DFT results

We ran harmonic transition-state theory on optB88-vdW//rev-vdW-DF2 on the reaction Ir(EtCp)(cod)* → Ir(cyclo[CCH2CH2CHCHCH2CH2CH])(EtCp)* + H* on Ir(111) precovered with 5.6 CO per nm² (1.61 nm² cell, cod: 1,5-cyclooctadiene) (remark: the same calculation in rev-vdW-DF2 missed its lab check on clean surfaces' barriers; the barrier may be too high, as the path starts above the reactants' lowest state; may be too fast, as any rise to the separated fragments isn't counted) and found that its log10 of the forward rate constant in s⁻¹ (200 °C) is 1.9, its log10 of the forward rate constant in s⁻¹ (300 °C) is 3.7 and its log10 of the forward rate constant in s⁻¹ (400 °C) is 5.1.
We ran harmonic transition-state theory on r2SCAN+rVV10//rev-vdW-DF2 on chlorine-assisted abstraction BH3* + Cl* → BH2* + HCl* on Ru(0001) precovered with 5.9 Cl per nm² (slab area 1.02 × 10⁻¹⁴ cm² per cell) (remark: the same calculation in rev-vdW-DF2 missed its lab check on clean surfaces' barriers) and found that its log10 of the forward rate constant in s⁻¹ (200 °C, per site at unit coverages) is -4.8, its log10 of the forward rate constant in s⁻¹ (300 °C, per site at unit coverages) is -1.7, its log10 of the forward rate constant in s⁻¹ (400 °C, per site at unit coverages) is 0.5 and its log10 of the backward rate constant in s⁻¹ (300 °C, per site at unit coverages) is 3.9.
When the Rh(100) surface reaction RhO(hfac)* → Rh(hfac)* + O* (hfac: hexafluoroacetylacetonate) is calculated with harmonic transition-state theory on RPBE//rev-vdW-DF2, the log10 of the forward rate constant in s⁻¹ (200 °C) is 8.6, the log10 of the forward rate constant in s⁻¹ (300 °C) is 9.5 and the log10 of the forward rate constant in s⁻¹ (400 °C) is 10.0.
When decomposition of adsorbed CH3OH to adsorbed CH3 and adsorbed OH on Mo(321) with 6.3 preadsorbed Br atoms per nm² (slab area 1.11 × 10⁻¹⁴ cm² per cell) is calculated with harmonic transition-state theory on rev-vdW-DF2 (remark: this method missed its lab check on clean surfaces' barriers; a structure isn't fully relaxed; the layer rearranges into a higher form than its reference, and a lower one may exist; a lower path, on which other bonds change too, may exist), the log10 of the forward rate constant in s⁻¹ (200 °C) is 5.1, the log10 of the forward rate constant in s⁻¹ (300 °C) is 6.9, the log10 of the forward rate constant in s⁻¹ (400 °C) is 8.2 and the log10 of the backward rate constant in s⁻¹ (300 °C, per site at unit coverages) is -6.4.